Simulation summary

## reaction MoCp(CO)2(NO)* → MoCp(CO)(NO)* + CO* on Mo(110) precovered with 11.4 O per nm², supercell area of 1.75 nm²
r2SCAN+rVV10//rev-vdW-DF2 results
remark: the same calculation in rev-vdW-DF2 missed its lab check on clean surfaces' barriers; the layer has a lower arrangement that the search missed; the barrier may be too high, as the path starts above the reactants' lowest state; the layer rearranges into a higher form than its reference, and a lower one may exist; the clean surface's cell may differ in width
energy of the transition state less that on the clean surface, both relative to the gas: 3.77 eV

## single In-for-Al substitution 4.2 Å under the mixed Al–Ni termination of NiAl(110)
rev-vdW-DF2 results
remark: this method missed its lab check on pure metals
substitution energy (In taken from gaseous InH3 minus 3/2 H2, Al returned to solid Al): -0.58 eV

## one Sn adatom on free-standing monolayer 1H-MoS₂ with a 21.8° pentagon/heptagon tilt grain boundary (S-S bonded), adatom at its adsorption site, supercell with 120 sheet atoms
HSE06+rVV10 on r2SCAN+rVV10 geometries results
remark: the cell has a second, opposite boundary; the spin state depends on the k-mesh
highest filled level relative to the vacuum (on the atom's side): -5.50 eV
lowest empty level relative to the vacuum (on the atom's side): -5.10 eV

## polar orthorhombic ZrO₂ (space group 29) with cation-site Ga at 6.25% and compensating O vacancies on 1.56% of the O sublattice, σ = 0, single SQS configuration, Zr₃₀Ga₂O₆₃
DFT-LDA results
remark: not checked against measurements
lattice constant a: 5.197 Å
lattice constant b: 5.007 Å
lattice constant c: 5.029 Å

## amorphous In-Ga-Zn-O (In:Ga:Zn = 2:2:1), Ga atom (bonded to 4 O at 1.81 to 1.90 Å), quenched sample no. 2, free of defects
r2SCAN with semicore states results
remark: such values missed their lab check; a learned potential made the glass
quadrupole coupling C_Q of ⁷¹Ga: 23.0 MHz

## O-deficient site (V_O) with added N close to the a-Al₂O₃/a-InGa₃Zn₂O₈ interface, 0.4 Å into the a-Al₂O₃ from interface 2
hybrid DFT (HSE06) results
remark: one site in one model; this method missed its lab check
isotropic N-14 hyperfine coupling of the atom with the most spin (charge state +2): 22.2 MHz

## a-SiO₂ (4.1 F/nm²), etch step (*O)SiF3 + H2O(g) → *OH + SiF3(OH)(g) (H2O breaking the last Si-O back bond; once the site has reacted with 1 HF), reacting Si initially has nearest neighbors F at 1.56, 1.57 and 1.57 Å and O at 1.61 Å and loses its bond to the one at 1.61 Å, 1.45 nm² cell
HSE06-D3(BJ)//r2SCAN+rVV10 with a CCSD(T) cluster correction results
remark: not checked against measurements; one patch of a glass that a learned potential made; one site of one small amorphous model; the surface is metastable, as it has a lower form
adsorption energy before reaction (negative if bound): -0.27 eV
reaction energy (from the separated reactants to the separated products): 0.16 eV
reaction energy (from the separated reactants to the adsorbed products, before desorption): -0.48 eV
desorption energy of the gaseous product: 0.64 eV

## otherwise H-covered Si(001)-2×1 with rebonded SB steps, reaction CH3* + H* → CH4(g) (recombinative desorption) at the two atoms of the upper terrace's last dimer (Si-CH3 and Ge-H), 4.73 nm² cell
HSE06-D3(BJ)//r2SCAN+rVV10 with a CCSD(T) cluster correction results
remark: r2SCAN+rVV10 missed its lab check on barriers
activation barrier: 2.76 eV
reverse barrier (from the adsorbed products): 1.38 eV

## the gas-phase dissociative ionization e⁻ + SbMe2(iPr) → SbMe2⁺ + iPr + 2 e⁻
PBE0-D3(BJ)//ωB97X-D3(BJ) results
remark: not checked against measurements
thermochemical threshold energy at 0 K: 9.66 eV

## Si(001)-(2×1) with spectator H adatoms and a single As atom in the closest equivalent top-layer site without a direct bond to the reaction site, reaction SiH2Cl2(g) → SiH2Cl* + Cl* (dissociative adsorption) at the two atoms of one dimer (bare Si and bare Si), no hydrogen adsorbed on arsenic, 2.36 nm^2 supercell
r2SCAN+rVV10 results
zero-point correction to the activation barrier (from the adsorbed state): -0.01 eV
zero-point correction to the transition-state energy (relative to the separated reactants): 0.00 eV
zero-point correction to the adsorption energy before reaction: 0.01 eV
zero-point correction to the reaction energy (from the separated reactants to the product): 0.02 eV

## gas-phase dissociative electron attachment e⁻ + SnMe3(CH2Ph) → SnMe2(CH2Ph) + CH3⁻
B2GP-PLYP-D3(BJ)//ωB97X-D3(BJ) results
remark: not checked against measurements
thermochemical threshold energy at 0 K: 2.92 eV

## chlorinated monoclinic HfO₂(1̄11) surface at a Cl coverage of 9.2 nm⁻², reaction Hf* + 4 Cl* + 2 Hacac(g) → Hf vacancy + HfCl2(acac)2(g) + 2 HCl(g) at a top Hf atom (originally bonded to 4 O and 3 Cl), 1.31 nm² supercell
ωB97M-V//r2SCAN+rVV10 results
remark: r2SCAN+rVV10 missed its lab check on which materials etch; includes the strain of a crowded layer; may include a rearrangement of the surface
overall reaction energy per atom removed: 0.59 eV

## Ge(SiCl₃)Cl₂ + Cl channel of gas-phase Ge(SiCl₃)Cl₃ dissociation
B2GP-PLYP-D3(BJ)//ωB97X-D3(BJ) results
remark: not checked against measurements
bond dissociation energy at 0 K: 3.82 eV

## amorphous In-Ga-Zn-O (In:Ga:Zn = 3:1:1), In atom (bonded to 6 O at 2.06 to 2.60 Å), quenched sample no. 3, free of defects
LAK on r2SCAN geometries results
remark: such values missed their lab check, which had only other elements; a learned potential made the glass
quadrupole coupling C_Q of ¹¹⁵In: 224 MHz

## the intermediate in the aqueous cleavage of the Si-C bond of Si(CH2SiH3)2(OH)-CH2SiH3 (a cluster model of SiC or SiCO) by OH⁻, 3 further explicit waters, etchant at 1 mol/L, associative path; at this point: adduct
ωB97M-V/SMD//B3LYP-D4 results
Si-C Wiberg bond order (bond to the leaving group): 0.77
intrinsic atomic orbital charge on the central Si: 1.50 e
intrinsic atomic orbital charge on the leaving C: -1.06 e

## gas-phase reaction Mo(NtBu)2(NMe2)2 + H2 → Mo(NtBu)2H(NMe2) + HNMe2
ωB97M-V//PBE0-D3(BJ) results
remark: not checked against measurements
activation enthalpy at 298 K (one step, from separated reactants): 123.2 kJ/mol
Gibbs energy of activation at 298 K and 1 bar (one step, from separated reactants): 161 kJ/mol
Gibbs energy of activation at 500 K and 1 bar (one step, from separated reactants): 187 kJ/mol
Gibbs energy of activation at 700 K and 1 bar (one step, from separated reactants): 214 kJ/mol